{"compound": "Ca2RuRhO6", "space_group": "C2/m", "system": "(110) surface, 11.9 Å film", "method": "BEEF-vdW", "remark": "doubtful", "WF [eV]": 5.02}
{"compound": "BaIrPtGa2", "space_group": "P4/nmm", "system": "(100) facet, 8.7 Å thick", "method": "HSE06", "WF [eV]": 3.37}
{"compound": "NbAsSe5", "system": "Ta_Nb defect in a sheet, 1 of 4 replaced", "method": "r2SCAN", "remark": "doubtful: the k-mesh, or the interpolation on it, may be too coarse", "WF [eV]": 4.83}
{"compound": "BaPtIn3", "space_group": "I4mm", "system": "(100) facet, 4.8 Å thick", "method": "r2SCAN", "WF [eV]": 3.23}